Crystal  System  Theory  Remark  Energy relative to the wurtzite phase [meV per formula unit]
sphalerite-type AlN with Ca and V occupying 16.7% and 8.33% of the cation sublattice, respectively  stress-free, one quasi-random Al36Ca8V4N48 cell  GGA-PBEsol  not checked against measurements; a structure has almost no gap, so the k-mesh may be too coarse  103.4
layered hexagonal (held flat) GaN with Sc on 12.5% of the cation sites  stress-free, one quasi-random Ga42Sc6N48 cell  r²SCAN+rVV10  not checked against measurements  373.2